Calculated properties

formula, symmetry, case, theory, electron effective mass [electron masses]
BaCu2O2, I41/amd, "-4.5% biaxial strain in the (100) plane, other dimensions held", DFT-PBE, 0.32